DFT results

formula; space group; system; method; remark; result
baddeleyite-type hafnium oxide; -; (Sn_Hf–F_O) defect complex; r2SCAN; -; "binding energy for F_O^{+1} + Sn_Hf^{0} ⇌ (F_O-Sn_Hf)^{+1} (> 0 is attractive) 0.08 eV; binding energy for F_O^{+1} + Sn_Hf^{-2} ⇌ (F_O-Sn_Hf)^{-1} (> 0 is attractive) 0.86 eV"
ordered Hf0.5Zr0.5O2; Pc, #7; (Ta_Hf–F_O) defect complex, ordered arrangement of the alloy atoms; PBE0; some electrons of Ta_Hf(-3) may be the host's own; binding energy for F_O^{+1} + Ta_Hf^{-3} ⇌ (F_O-Ta_Hf)^{-2} (> 0 is attractive) 0.67 eV
monoclinic zirconia; -; (La_Zr–Ge_Zr) defect complex; HSE06; -; "binding energy for EF = Ev + Eg/2 (> 0 is attractive) 0.59 eV; binding energy for n-type limit, EF = Ec (> 0 is attractive) -0.14 eV; binding energy for neutral pair from neutral constituents (> 0 is attractive) 0.98 eV"
4H-silicon carbide; -; (O_i–P_C) defect complex; r2SCAN; P_C–O_i(+1) is lower with its parts further apart; binding energy for P_C^{+1} + O_i^{0} ⇌ (P_C-O_i)^{+1} (> 0 is attractive) -0.13 eV
alpha-alumina; R-3c, #167; (Zn_Al–La_Al) defect complex; r2SCAN; the host may rearrange around La_Al–Zn_Al(+2); binding energy for La_Al^{+1} + Zn_Al^{+1} ⇌ (La_Al-Zn_Al)^{+2} (> 0 is attractive) 0.00 eV
beta-gallium oxide; C2/m, #12; (V_O–F_O) defect complex; HSE06; -; "binding energy for Fermi level at the host's own trapped hole's level (> 0 is attractive) -0.70 eV; binding energy for EF = Ev + Eg/2 (> 0 is attractive) -0.70 eV; binding energy for n-type limit, EF = Ec (> 0 is attractive) 0.33 eV; binding energy for neutral pair from neutral constituents (> 0 is attractive) 0.33 eV"